Computed values

[r2SCAN-D4//ωB97X-D3(BJ)] insertion reaction SiH2(CH3)2 + SiH2 → CH3SiH(CH3)SiH3 in the gas phase: ΔH_rxn at 298 K = -247.9 kJ mol⁻¹
[PBE0-D3(BJ)] gas-phase reaction Hf(NMe2)3(OMe) → HfH(NMe2)3 + HCHO (remark: not checked against measurements): enthalpy of reaction at 298 K = 257.1 kJ mol⁻¹, ΔS of reaction at T = 298 K and p = 1 bar = 140 J/(mol K)
[ωB97M-V//ωB97X-D3(BJ)] gas-phase silylation Ir(acac)(CO)2 + SiH2Cl2 → Ir(SiHCl2)(CO)2 + Hacac, Hacac: acetylacetone (enol), acac: acetylacetonate (remark: not checked against measurements): ΔH_rxn at 298 K = 103.2 kJ mol⁻¹, molar Gibbs energy change on reaction at 100 °C and a pressure of 1 bar = 89.9 kJ mol⁻¹, molar Gibbs energy change on reaction at 200 °C and a pressure of 1 bar = 86.4 kJ mol⁻¹, molar Gibbs energy change on reaction at 300 °C and a pressure of 1 bar = 83.0 kJ mol⁻¹, molar Gibbs energy change on reaction at 400 °C and a pressure of 1 bar = 79.6 kJ mol⁻¹
[r2SCAN-D4//ωB97X-D3(BJ)] homogeneous gas reaction in which MoOCl4 and BH3 swap ligands to yield MoH(O)Cl3 and BH2Cl (remark: not checked against measurements): ΔH_rxn at 298 K = -34.9 kJ mol⁻¹
[r2SCAN-D4//PBE0-D3(BJ)] the gas-phase reaction CH3CH(CH3)NCCH2 → CH3CHCH3 + CH2CN (remark: not checked against measurements): enthalpy of reaction at 298 K = 200.3 kJ mol⁻¹
[ωB97M-V//PBE0-D3(BJ)] gas-phase reaction O2 → 2 O (remark: not checked against measurements; unsure, as CCSD(T) disagrees): enthalpy of reaction at 298 K = 505.9 kJ mol⁻¹
[optB88-vdW//PBE0-D3(BJ)] gas-phase reaction Al(C2H5)3 → Al(C2H5)2(CH2) + CH3 (remark: not checked against measurements): enthalpy of reaction at 298 K = 330.4 kJ mol⁻¹
[ωB97M-V//PBE0-D3(BJ)] gas-phase reaction Si2Cl6 → 2 SiCl3 (remark: not checked against measurements): enthalpy of reaction at 298 K = 325.2 kJ mol⁻¹
[PBE0-D3(BJ)//ωB97X-D3(BJ)] O-transfer channel of the gas-phase WOF4 + CO reaction leading to WF4 + CO2 (remark: the same calculation in ωB97M-V missed its lab check on transition metals' reaction enthalpies): ΔH_rxn at 298 K = 131.3 kJ mol⁻¹
[PBE0-D3(BJ)] gas-phase reaction Sc(NMe2)3 → ScH(NMe2)2 + MeN=CH2 (remark: not checked against measurements): enthalpy of reaction at 298 K = 202.9 kJ mol⁻¹, ΔS of reaction at T = 298 K and p = 1 bar = 174 J/(mol K)
[ωB97M-V//ωB97X-D3(BJ)] gas-phase abstraction pathway from InF3 + SiH3 to InF2 + SiH3F: ΔH_rxn at 298 K = -206.1 kJ mol⁻¹, molar Gibbs energy change on reaction at 100 °C and a pressure of 1 bar = -207.5 kJ mol⁻¹, molar Gibbs energy change on reaction at 200 °C and a pressure of 1 bar = -207.8 kJ mol⁻¹, molar Gibbs energy change on reaction at 300 °C and a pressure of 1 bar = -207.9 kJ mol⁻¹, molar Gibbs energy change on reaction at 400 °C and a pressure of 1 bar = -208.0 kJ mol⁻¹
[r2SCAN-D4//PBE0-D3(BJ)] gas-phase reaction BiH2(OEt) → BiH3 + MeCHO (remark: not checked against measurements): enthalpy of reaction at 298 K = 61.7 kJ mol⁻¹
[ωB97M(2)//PBE0-D3(BJ)] gas-phase reaction S(NEt2)2 → S(NHEt)(NEt2) + C2H4 (remark: not checked against measurements): enthalpy of reaction at 298 K = 80.7 kJ mol⁻¹
[r2SCAN-D4//ωB97X-D3(BJ)] gas-phase reaction HfI4 + cyclo[OSiH2OSiH2OSiH2OSiH2] → Hf(OSiH2OSiH2OSiH2OSiH2I)I3, second reactant: a molecular model of a siloxane ring of four Si; surface modeled: silica (remark: not checked against measurements; the new group bends back onto the metal, which a surface may not allow; the bond is only partly broken in the product): ΔH_rxn at 298 K = 16.1 kJ mol⁻¹
[rev-vdW-DF2//PBE0-D3(BJ)] gas-phase reaction N2H4 → 2 NH2 (remark: not checked against measurements): enthalpy of reaction at 298 K = 286.4 kJ mol⁻¹
[ωB97M-V//ωB97X-D3(BJ)] gas-phase silylation reaction Ta(N(CH3)2)5 + SiH4 → Ta(N(CH3)2)4(SiH3) + HN(CH3)2 (remark: not checked against measurements): ΔH_rxn at 298 K = 66.7 kJ mol⁻¹, molar Gibbs energy change on reaction at 100 °C and a pressure of 1 bar = 49.6 kJ mol⁻¹, molar Gibbs energy change on reaction at 200 °C and a pressure of 1 bar = 45.3 kJ mol⁻¹, molar Gibbs energy change on reaction at 300 °C and a pressure of 1 bar = 40.9 kJ mol⁻¹, molar Gibbs energy change on reaction at 400 °C and a pressure of 1 bar = 36.7 kJ mol⁻¹
[r2SCAN+rVV10//PBE0-D3(BJ)] gas-phase reaction AlBr → Al + Br (remark: not checked against measurements): enthalpy of reaction at 298 K = 436.2 kJ mol⁻¹
[PBE0-D3(BJ)//ωB97X-D3(BJ)] gas-phase abstraction pathway from NbF5 + SiH3 to NbF4 + SiH3F (remark: the same calculation in ωB97M-V missed its lab check on transition metals' reaction enthalpies): ΔH_rxn at 298 K = -101.2 kJ mol⁻¹
[CCSD(T)//PBE0-D3(BJ)] gas-phase reaction TiCp2Cl2 + HF → TiCpFCl2 + CpH (remark: not checked against measurements): enthalpy of reaction at 298 K = -25.1 kJ mol⁻¹
[PBE0-D3(BJ)] gas-phase reaction ZnH(iPr) → Zn + C3H8 (remark: not checked against measurements): enthalpy of reaction at 298 K = -54.3 kJ mol⁻¹, ΔS of reaction at T = 298 K and p = 1 bar = 102 J/(mol K)
[PBE0-D3(BJ)] gas-phase reaction iPr-dad → CH3CH(CH3)NCHCHNH + CH3CHCH2, iPr-dad: 1,4-diisopropyl-1,4-diazabutadiene (remark: not checked against measurements): enthalpy of reaction at 298 K = 104.2 kJ mol⁻¹, molar reaction entropy at 298 K, 1 bar = 188 J/(mol K)
[PBE0-D3(BJ)] gas-phase reaction AlH3(NEtMe2) + H2O → AlH2(OH)(NEtMe2) + H2 (remark: not checked against measurements): enthalpy of reaction at 298 K = -112.1 kJ mol⁻¹, ΔS of reaction at T = 298 K and p = 1 bar = -30 J/(mol K)
[PBE0-D3(BJ)//ωB97X-D3(BJ)] gas-phase reaction CH3CH2SH + Si(CH3)(OSiH3)3 → CH4 + Si(OSiH3)3(SCH2CH3), second reactant: a molecular model of a methyl; surface modeled: a low-k organosilicate (remark: not checked against measurements): ΔH_rxn at 298 K = -55.7 kJ mol⁻¹
[PBE0-D3(BJ)] gas-phase reaction CoCl2 + SiH4 → CoHCl + SiH3Cl (remark: not checked against measurements): enthalpy of reaction at 298 K = 70.4 kJ mol⁻¹, ΔS of reaction at T = 298 K and p = 1 bar = 18 J/(mol K)